Simulation summary

DFT-HSE06 gives oxygen vacancy near the Al<sub>2</sub>O<sub>3</sub>/Al<sub>0.25</sub>Ga<sub>0.75</sub>N(0001) interface (interface 2, Al<sub>0.25</sub>Ga<sub>0.75</sub>N (000-1) (N face)/amorphous Al<sub>2</sub>O<sub>3</sub>, d = 1.7 Å into the Al<sub>2</sub>O<sub>3</sub>, site bonded to 3 Al atoms) (remark: one site in one model; the defect moves or rebonds away from this site; a lower structure may be missing; this method missed its lab check) a +2/0 CTL relative to the Al<sub>0.25</sub>Ga<sub>0.75</sub>N VBM of 2.56 eV, an E<sub>C</sub> − E<sub>t</sub> (+2/0, Al<sub>0.25</sub>Ga<sub>0.75</sub>N) of 1.15 eV, an ε(+2/0) − E<sub>VBM</sub>, a-Al<sub>2</sub>O<sub>3</sub> of 3.45 eV and a thermodynamic transition level (+2/0), energy below the conduction band minimum of amorphous Al<sub>2</sub>O<sub>3</sub> of 1.98 eV.